Simulation summary

Compound & Symmetry & Case & Theory & Result & lab value \\
\hline
W$_{5}$N$_{6}$ & P6$_{3}$/mcm & - & r2SCAN meta-GGA & density 14.41 g cm⁻³; energy relative to the most stable decomposition products 11 meV atom⁻¹; cohesive energy of the solid 6.74 eV/atom; electronic density of states at the Fermi level N(E$_{F}$) 0.07 per eV per atom & - \\
La$_{2}$Sc$_{2}$O & P4/mmm & - & r2SCAN+rVV10 & density 5.35 g cm⁻³; energy relative to the most stable decomposition products 3 meV atom⁻¹; cohesive energy of the solid 5.26 eV/atom; electronic density of states at the Fermi level N(E$_{F}$) 0.64 per eV per atom & - \\
Ca$_{7}$Zn$_{24}$GeO$_{32}$ & P1 & NM calculation & B3LYP & density 4.70 g cm⁻³ & - \\
BaAu2Sb2 & P21/m & - & r2SCAN+rVV10 & density 9.80 g cm⁻³; energy relative to the most stable decomposition products -15 meV atom⁻¹; cohesive energy of the solid 3.76 eV/atom; electronic density of states at the Fermi level N(E$_{F}$) 0.37 per eV per atom & - \\
Mn$_{3}$B$_{2}$ & P4/mbm & - & r2SCAN meta-GGA & density 7.00 g cm⁻³; energy relative to the most stable decomposition products 78 meV atom⁻¹; cohesive energy of the solid 4.71 eV/atom; electronic density of states at the Fermi level N(E$_{F}$) 0.58 per eV per atom & - \\
Na$_{12}$Co$_{4}$(CO$_{3}$)$_{4}$(PO$_{4}$)$_{3}$(SO$_{4}$) & Cm & - & r2SCAN+U & density 3.10 g cm⁻³; energy relative to the most stable decomposition products 38 meV atom⁻¹ & - \\
gold (Au) & Fm$\bar{3}$m & - & r2SCAN meta-GGA & density 18.64 g cm⁻³; energy relative to the most stable decomposition products 4 meV atom⁻¹; cohesive energy of the solid 3.39 eV/atom; electronic density of states at the Fermi level N(E$_{F}$) 0.27 per eV per atom & density = 19.3 g/cm³ (pure), cohesive energy = 368.2 kJ/mol (enthalpy of atomisation) \\
B27 titanium monosilicide & - & - & r2SCAN+rVV10 & density 4.30 g cm⁻³; cohesive energy of the solid 5.68 eV/atom; electronic density of states at the Fermi level N(E$_{F}$) 0.241 per eV per atom & density = 4.21 g/cm³ (X-ray) \\